First-principles data

When the (31-1) face of TiHf3N2 (space group C2/m, #12) is calculated with DFT-r2SCAN, the surface energy per unit area is 1.86 J/m2.
We ran DFT-HSE06 on Ca3PbSe4 (space group Pmmm) and found that its formation enthalpy is -1.80 eV atom⁻¹.
When Sn2As2Te5 (space group P-3m1, #164) is calculated with DFT-HSE06 (remark: without spin-orbit coupling), the calculated E_gap is 0.24 eV.
When CdSe2O5 (space group C2/c, #15) is calculated with r2SCAN+rVV10, the hole polaron level above the VBM is 1.36 eV and the EST(h⁺) is 0.436 eV.
We ran DFT-r2SCAN on ZrOS (space group P213) and found that its ρ is 4.94 g/cm³, its energy above the convex hull of competing phases is -30 meV atom⁻¹ and its crystal binding energy relative to isolated atoms is 6.63 eV atom⁻¹. In experiments on it, the density is 4.87 g/cm³ (cubic).
We ran DFT-r2SCAN on Sr3CuZn3 (space group Imm2) and found that its net spin moment is 0.00 μB/atom.
We ran DFT-r2SCAN on the (110) face of Sn7Fe5 (space group I4mm, #107) and found that its electron work function is 4.33 eV.
When interstitial chlorine (Cl_i) in PdSr3As2 (space group Pnma, #62) is calculated with a hydrogen-like model (on r2SCAN+rVV10's band mass) (remark: a hydrogen-like estimate), the acceptor level position above Ev is 0.02 eV and the min(ET − EV, EC − ET) for the deepest defect level is 0.02 eV.
We ran r2SCANh on Hg7Cu16Ge9S32 (space group Cm, #8) (without spin polarization) and found that its ρ is 5.35 g/cm³.
We ran r2SCANh on W16Sc16PN47 (space group P1, #1) and found that its net spin moment is 0.00 μB/atom.
We ran DFT-r2SCAN on IrIn6 (space group P4/mmm) and found that its ρ is 8.68 g/cm³, its energy above the convex hull of competing phases is 84 meV atom⁻¹, its crystal binding energy relative to isolated atoms is 3.16 eV atom⁻¹ and its N(EF) is 0.42 per eV per atom.
When Ni3Fe4 (space group P-1, #2) is calculated with DFT-r2SCAN, the highest magnetic moment on any atom is 2.93 Bohr magnetons, the magnetization is 1.97 T, the abs(P(EF)) is 60 % and the ferromagnetic stabilization energy relative to the lowest competing magnetic order is 53 meV per magnetic atom.
When the (100) face of NiO (space group Fm-3m, #225) is calculated with HSE06, as a correction to r2SCAN+U+rVV10, the HSE06-calculated ionization energy (IE) is 5.73 eV and the hybrid-functional (HSE06) electron affinity at the most stable facet is 1.19 eV. Experiment gives NiO (Fm-3m) an ionisation energy of 5.4 eV and an electron affinity of 1.8 eV.
When WGe63 (space group P-43m, #215) is calculated with DFT-r2SCAN, the formation enthalpy is 0.05 eV atom⁻¹.
We ran DD-RSH-CAM with spin-orbit coupling on kesterite-type ZnAg2GeS4 and found that its calculated E_gap is 2.67 eV. Experiment gives ZnAg2GeS4 (phase not stated) a band gap of 2.5 eV (powder).
We ran DFT-r2SCAN on Y3Ni4Ga4 (space group Immm) and found that its bulk modulus K is 103 GPa.